Computed values

We ran r2SCAN-D4/SMD//B3LYP-D4 with 12 explicit outer waters on the aqueous equilibrium [Co(CH2N5)(H2O)5]²⁺ ⇌ [Co(CH2N5)(OH)(H2O)4]⁺ + H⁺ (ligand, in any protonation state: 5-aminotetrazolate) (remark: the same calculation in ωB97M-V/SMD missed its lab check; the method's mean absolute error on like measurements is 2.6 log units; a ligand is largely a radical, so the oxidation state is only formal) and found that its pK_a at 25 °C is -6.8.

When orthorhombic HfO2 (space group Pca21, no. 29) (polar orthorhombic structure with a > c > b, pulled along [001], all other stress components relaxed to zero) is calculated with DFT (r2SCAN), the volume strain εV in tension at ε = 9.4% is 4.7 %, the volume strain εV in tension at ε = 9.7% is 4.8 % and the volume strain εV in tension at ε = 10% is 4.8 %.

When the reaction HCOOH* + F* → HCOO* + HF* on Ru(0001) precovered with 11.8 F per nm² (1.02 nm² cell) is calculated with harmonic transition-state theory on r2SCAN+rVV10//rev-vdW-DF2 (remark: the same calculation in rev-vdW-DF2 missed its lab check on clean surfaces' barriers; an adsorbed state may be short-lived; only an estimate, as no saddle converged), the 300 °C reverse rate constant per site at unit coverages, log10(k/s⁻¹) is 3.3.

We ran optB88-vdW//rev-vdW-DF2 on loss of an H atom from surface-bound Mo((CH3)3CN)2(N(CH3)2)2, leaving Mo((CH3)3CN)2(CH3NCH2)(N(CH3)2)* and H* on Mo(110) with a 14.3 Zn/nm² precoverage (simulation cell of 1.75 nm² in the surface plane) (remark: the same calculation in rev-vdW-DF2 missed its lab check on clean surfaces' barriers; it binds differently on the clean surface) and found that its change in transition-state energy from the clean surface, with both energies relative to the gas is 4.29 eV.

We ran transition-state theory with Eckart tunneling on PBE0-D3(BJ)//ωB97X-D3(BJ) on gas-phase protolytic ligand exchange between Ti(CH3)Cl3 and (CH3)3CNH2 forming Ti((CH3)3CNH)Cl3 and CH4 (remark: the same calculation in ωB97M-V missed its lab check on rates) and found that its log10 k at 100 °C (high-pressure limit, k in cm³ molecule⁻¹ s⁻¹) is -22.4, its log10 k at 200 °C (high-pressure limit, k in cm³ molecule⁻¹ s⁻¹) is -21.2, its log10 k at 300 °C (high-pressure limit, k in cm³ molecule⁻¹ s⁻¹) is -20.3 and its log10 k at 400 °C (high-pressure limit, k in cm³ molecule⁻¹ s⁻¹) is -19.6.

We ran ωB97M-V//ωB97X-D3(BJ) on the gas-phase dissociation ScCp2Br⁺ → ScCp2⁺ + Br (remark: not checked against measurements) and found that its ΔE_diss(0 K) is 1.37 eV.

When a free-standing 0.79 nm thick (0001) film of hexagonal Co (space group P63/mmc, no. 194) (4-atomic-layer slab, ordered Cl adsorption on the top side at a coverage of 9.6 × 10¹⁴ atoms/cm²) is calculated with RPBE on rescaled PBEsol geometries (remark: not checked against measurements; the adsorbed atoms are so close that they probably repel and overlap), the surface binding energy per adsorbed Cl atom with respect to ½ Cl2 (negative if favourable, not ZPE-corrected) is -0.66 eV.

We ran DD-RSH-CAM on a Sr_Zr center in ordered Hf0.5Zr0.5O2 (space group P-1, no. 2) (alloy with ordered site occupancies) and found that its (+/0) defect level above the top of the valence band is 1.57 eV, its (+/0) defect level below the bottom of the conduction band is 4.96 eV, its (0/2−) defect level above the top of the valence band is 1.97 eV and its (0/2−) defect level below the bottom of the conduction band is 4.56 eV.

When a surface O atom (bonded to H and Zr, and to Sn of the adsorbate; accepting an H bond from O; 0.4 Å above the adsorbate-free surface's top heavy atom) beside intact adsorbed Sn(NMe2)4 on hydroxylated monoclinic ZrO2(-111), with 4.5 bridging OH per nm² (coverage 0.75 per nm²) is calculated with r2SCAN on r2SCAN+rVV10 geometries (remark: a bond of the surface opens), the ground-state q_Bader(O) is -1.30 e and the Bader charge of O with the core hole (hole charge included) is -0.82 e.

When an extra Co atom in amorphous Ge2As3Se5 (charge 0, mean over cells' lowest sites) is calculated with DD-PBE0 on r2SCAN geometries (remark: not checked against measurements; a learned potential made the glass; the guest binds to a flaw of the glass in some cells; the glass settled further in some cells), the solution energy relative to an isolated Co atom is -3.93 eV.

When the recoil ejection of HF from the surface of initially bare Ge(100), with buckled dimers (p(2×2)), then modified (added HF: 6.3 per nm²) (kick along the outward normal to the group HF as a whole, which has no covalent bonds to the surface and whose F is outermost, 1.28 nm² cell at 0 K, one trajectory after a recoil of 1.415 eV) is calculated with r2SCAN molecular dynamics (remark: may be off, as the trajectory didn't conserve energy well), the max atomic displacement (slab atoms, at the time of HF escape) is 1.60 Å.

When vacancy-mediated silver diffusion in cubic RuTi (space group Pm-3m, no. 221) (Ti sublattice, paired with V_Ti, rich limits at the elemental references or the onset of spontaneous vacancy formation, other compounds not considered) is calculated with PBEsol on r2SCAN geometries (remark: the same calculation in r2SCAN missed its lab check; may not be converged with the cell's size; an upper bound; diffusion in real samples may be far faster), the Ru-rich activation energy for diffusion via equilibrium vacancies is 5.20 eV and the Ti-rich activation energy for diffusion via equilibrium vacancies is 6.71 eV.